Compound & Symmetry & System & Functional & Remark & Result \\
\hline
(2×2) phase of fcc-site O on Ir(111) at 1/4 ML coverage & - & C atom (in CH3Zn; bonded to 3 H and Zn) of reacted ZnMe2 (split into CH3Zn (on Ir) and CH3 (on Ir)), adsorption density 0.98 nm⁻² & RPBE ΔSCF on r2SCAN+rVV10 geometries & not checked against measurements; other products may be lower & core-level C 1s binding-energy shift (relative to C bonded to 3 H and Zn in gaseous ZnMe2, after adding the adsorbate-free surface's work function) -1.27 eV \\
Mg-doped rutile TiO$_{2}$ with 1 Mg replacing Ti and 1 O vacancy per 8 formula units & - & lowest-energy config. found, (101) film strained to match MoO$_{2}$, s.g. P1, ideal rutile axes, monodomain, 0 K, const. strain & LDA & the same calculation in r2SCAN+rVV10 missed its lab check; for one orientation of the dopants; the cell is polar, so this may be a frozen ferroelectric's response; r2SCAN+rVV10 missed a lab check of how strain shifts anatase's soft mode; undoped rutile TiO2 comes out much too soft & induced polarization along the film normal at E = 1 MV/cm (softer bias polarity) 8.33 μC/cm²; energy stored per unit volume at a through-thickness field of 1 MV/cm of the softer polarity 3.97 J/cm³ \\
amorphous In-Ga-Zn oxide (In:Ga:Zn = 10:1:1) & - & In atom (bonded to 6 O; to 5 O without the defect; 3.08 Å from the defect) at interstitial H (charge +1; as a hydroxyl; nearest metals In at 2.5 Å, In at 2.6 Å, Zn at 2.8 Å, In at 3.1 Å and Ga at 3.3 Å) & r2SCAN & not checked against measurements; a learned potential made the glass; without the cell's charged background, about 0.2 eV higher per unit of positive charge; with the core hole its sign may differ & initial-state ΔBE(In 1s) vs. the In mean in the defect-free film 0.34 eV; initial-state chemical shift of the In 1s XPS binding energy from the same atom's defect-free value -0.04 eV \\
the reaction RhCl3* + BH2* → RhCl2* + BH2Cl* on Rh(111) & - & - & optB88-vdW//rev-vdW-DF2 & this method puts whole depositions too far uphill & reaction energy relative to isolated adsorbed species, without coadsorbate interactions 0.15 eV \\
gas-phase reaction W(NtBu)2H2 → W(NtBu)2H + H & - & - & a collision-limit estimate on CCSD(T)//PBE0-D3(BJ) & not checked against measurements & log10 of the upper limit to the high-pressure-limit rate constant (s⁻¹) at 200 °C -20.4; log10 of the upper limit to the high-pressure-limit rate constant (s⁻¹) at 300 °C -13.9; log10 of the upper limit to the high-pressure-limit rate constant (s⁻¹) at 400 °C -9.3 \\
TiAl & P4/mmm, tetragonal & V_Ti–O complex, O coordinated by 2 Al and 3 Ti & PBEsol on rescaled r2SCAN geometries & not checked against measurements; run without spin, though r2SCAN would give the crystal moments & E$_{b}$ of interstitial O to the vacancy (no ZPE, E$_{b}$ > 0 for attraction) 0.43 eV; trapping energy of interstitial oxygen at the vacancy (positive if trapping is favourable, including r2SCAN zero-point energy) 0.45 eV \\
Zr + Hg system (two neutral atoms in free space) & - & lowest-energy electronic solution found & scalar-relativistic r2SCAN & - & energy spacing of the two most stable electronic configurations identified at an interatomic distance of 2.6 Å 0.27 eV; energy spacing of the two most stable electronic configurations identified at an interatomic distance of 2.8 Å 0.18 eV \\
polar orthorhombic (Pca21) HfO2 with La on 3.12% of the cation sites and Ta on 3.12% of the cation sites & - & stress-free, one quasi-random Hf30LaTaO64 cell, lowest unconstrained path found for polarization reversal in 32 formula units & r2SCAN+rVV10 & - & volume per cation site at the transition state 33.21 Å³; calculated E$_{g}$ (at the transition state) 4.19 eV \\
gas-phase reaction Ga(acac)3 + HF → GaF(acac)2 + Hacac & - & acac: acetylacetonato & ωB97M-V//PBE0-D3(BJ) & not checked against measurements; the barrier from the reactants' complex may be much higher & H$_{TS}$ − ΣH(separated reactants) at 298 K, one step 58.3 kJ/mol; Δ‡G (one step, 298 K, 1 bar, from separated reactants) 100 kJ/mol; Δ‡G (one step, 500 K, 1 bar, from separated reactants) 130 kJ/mol; Δ‡G (one step, 700 K, 1 bar, from separated reactants) 160 kJ/mol \\
ligand exchange reaction [Ru(H$_{2}$O)$_{6}$]²⁺ + NH$_{2}$OH → [Ru(NH$_{2}$OH)(H$_{2}$O)$_{5}$]²⁺ + H$_{2}$O in water & - & ligand, in any protonation state: hydroxylamine & ωB97M-V/SMD//B3LYP-D4 with 12 explicit outer waters & this method missed its lab check; the method's mean absolute error on like measurements is 1.8 log units; a structure keeps a stray imaginary mode & base-10 logarithm of the binding constant K at 25 °C 9.4; standard Gibbs free energy of reaction at 25 °C -53.8 kJ/mol \\
the aqueous oxidation of the Ge-Ge bond of Ge(GeH3)2(OH)-GeH3 (a cluster model of germanium) by HO2⁻ & - & 3 further explicit waters, etchant at 1 mol/L, an alternative to the lowest path found, multistep oxidation & PBE0-D3(BJ)/SMD//B3LYP-D4 & this method missed its lab check; rough, as a constrained structure stands in for a saddle; ωB97M-V's barriers for Ge and SiGe are far above those from measured etch rates & effective activation Gibbs energy at 25 °C (maximum rise above the lowest preceding minimum, reactants included) 71.0 kJ/mol \\
the gas-phase silylation WH2Cp2 + SiH2Cl2 → WH(SiHCl2)Cp2 + H2 & - & - & transition-state theory with Eckart tunneling on r2SCAN-D4//ωB97X-D3(BJ) & not checked against measurements & base-10 logarithm of the limiting high-pressure rate constant k$_{∞}$ in cm³ molecule⁻¹ s⁻¹ at 100 °C -33.2; base-10 logarithm of the limiting high-pressure rate constant k$_{∞}$ in cm³ molecule⁻¹ s⁻¹ at 200 °C -29.5; base-10 logarithm of the limiting high-pressure rate constant k$_{∞}$ in cm³ molecule⁻¹ s⁻¹ at 300 °C -27.0; base-10 logarithm of the limiting high-pressure rate constant k$_{∞}$ in cm³ molecule⁻¹ s⁻¹ at 400 °C -25.2 \\
B-doped layered hexagonal GaN (4.17% of cation sites, layers held flat) & - & film constrained in plane to the (0001) net of the wurtzite phase, equibiaxial strain -2%, alloy modeled by one Ga$_{46}$B$_{2}$N$_{48}$ SQS & PBEsol & not checked against measurements & a-axis lattice parameter 3.093 Å; c lattice parameter 5.610 Å \\
2H-WS2 (P63/mmc) with Cl on 6.25% of the S sites (2.3×10²¹ cm⁻³) & - & bulk layered crystal, periodic array of neutral dopants, at the undoped r2SCAN+rVV10 lattice, no spin-orbit coupling & HSE06 on r2SCAN+rVV10 geometries & not checked against measurements; one dopant per cell can't show mixed charge states & number of delocalised electrons contributed per dopant 1 \\
free-standing (100) slab of monoclinic (P21/c) ZrO$_{2}$ with 6 cation layers & - & 28 Å² surface cell, 2 HF added to each of the top and bottom faces & HSE06 on r2SCAN+rVV10 geometries & not checked against measurements; sensitive to the arrangement of H & absolute vacuum-level difference between the two surfaces 0.00 eV; change in ionization potential relative to the bare film (from the bulk VBM, averaged over both surfaces) 0.23 eV \\
diamond cubic Si & Fd-3m & interstitial Y, charge +2, spin 1/2, about C3v symmetry, nucleus: Si with 4 Si at 2.35 to 2.36 Å, 4.55 Å from the atom with the most spin, mean of 3 alike & HSE06 & - & integrated spin magnetization in the atom's Voronoi volume 0.005 electrons; s-orbital spin population in the atom's PAW sphere 0.002 electrons; spin-up minus spin-down p occupation in the atom's PAW sphere 0.001 electrons \\
Mo & Im-3m, cubic & unsupported (110) film with a thickness of 0.67 nm, made, 3-atomic-layer slab, ordered N adsorption on the top side at a coverage of 7.1 × 10¹⁴ atoms/cm² & r2SCAN & - & separation of atomic planes 1 and 2 from the top after relaxation 2.243 Å; separation of atomic planes 2 and 3 from the top after relaxation 2.148 Å \\
gaseous [CuH]2 & - & name: copper monohydride dimer & ωB97M-V//ωB97X-D3(BJ) & not checked against measurements; the double hybrid and the other functionals disagree & ionization energy without geometry relaxation 8.27 eV \\
borophosphosilicate glass (BPSG) with 3 B and 2 P atoms per 14 Si atoms (Si$_{28}$B$_{6}$P$_{4}$O$_{75}$ cell) & - & one HCl molecule, one cell's bottleneck, 5 Si/1 B/1 P/7 O ring, center 2.17 Å from nearest pristine-glass atom, min. contact 1.82 Å (H–O) & r2SCAN+rVV10 & the glass is a bond-switching model; for the intact gas, which may also react with the glass & distance covered in the barrier-crossing hop 4.4 Å; maximum displacement of any glass atom between the initial and final states of the hop 0.6 Å; ΔE‡ for that one hop from the shallower to the deeper site (coarser settings) 0.55 eV; diffusion barrier of that individual hop from its more stable site, with coarser settings 1.21 eV \\
amorphous In-Ga-Zn-O (In:Ga:Zn = 5:1:6) & - & O atom (bonded to 3 In and 1 Zn; to 3 In without the defect; 3.36 Å from the defect) at an O vacancy holding one H (charge -1; as H on metal; the missing O was bonded to 4 In; nearest metals In at 1.7 Å, In at 2.2 Å, In at 2.3 Å, In at 2.6 Å and In at 3.7 Å) & r2SCAN & such values missed their lab check; a learned potential made the glass; it may ionize in a larger cell; metals trap two of the electrons, and in HSE06 such forms are almost never as stable as charge +1 & C_Q (e²qQ/h) of ¹⁷O -2.70 MHz; asymmetry parameter η of the electric field gradient tensor 0.83 \\
Rh3 cluster on Ti(0001) & - & lowest-energy geometry found, no chemical reaction with the support & PBEsol & the same calculation in r2SCAN+rVV10 missed its lab check; includes a change of the slab's own moment; the program warned about an electronic state; the slab's magnetism may be an artefact & E$_{b}$ = [n E$_{adatom}$/slab − E$_{cluster}$/slab − (n − 1) E$_{slab}$]/n -0.04 eV; dissociation energy for loss of one atom as an isolated adatom -0.02 eV; formation energy per atom relative to the bulk metal -0.94 eV; E$_{b}$ = (E$_{slab}$ + n E$_{atom}$ − E$_{cluster}$/slab)/n 7.61 eV \\
Cu(111) (clean) vs. a-SiO$_{2}$ (4.1 OH nm⁻²) & - & initial uptake of (cyclopentadienyl)tris(dimethylamido)hafnium after the inhibitor benzotriazole (100 Pa; a full layer wherever it stays), 10 Pa precursor partial pressure & transition-state theory on r2SCAN+rVV10 (no better than guessing on published processes) & this method missed its lab check on sticking probabilities; first steps on ideal surfaces, not a film's selectivity; one patch of a glass that a learned potential made; the slab has a lower form; this approach missed its lab check on selectivity; uptake on Cu(111) is rough; uptake on SiO2 is rough & log10 of the relative uptake rate on Cu(111) versus SiO$_{2}$ at 150 °C -47.2; log10 of the relative uptake rate on Cu(111) versus SiO$_{2}$ at 250 °C -37.7; log10 of the relative uptake rate on Cu(111) versus SiO$_{2}$ at 350 °C -32.0 \\
quartz (SiO$_{2}$) & P3$_{2}$21, trigonal & B$_\text{Si}$–P$_\text{Si}$ complex, charge +1, spin 1/2, about C1 symmetry, nucleus: P with 4 O at 1.51 to 1.54 Å, part of the defect, 3.87 Å from the atom with the most spin & DD-PBE0 on HSE06 geometries & - & integrated spin magnetization in the atom's Voronoi volume 0.000 electrons \\
HfZrO$_{4}$ & Pc, monoclinic & V$_\text{O}$–H$_\text{i}$ complex, ordered phase of the alloy, minimum-energy defect configuration at each q & HSE06 & the supercell may bias an open shell's anisotropy; not checked against measurements & lowest of the three principal elastic dipole components, charge -2, Fermi level pinned to the VBM (positive = lattice dilation) -4.0 eV; intermediate principal value of the elastic dipole tensor (positive = expansive) for charge state -2, Fermi level at the VBM 2.1 eV; P$_{max}$(q = -2, E$_{F}$ = E$_{VBM}$), largest eigenvalue of the elastic dipole tensor (positive = expansion) 11.4 eV \\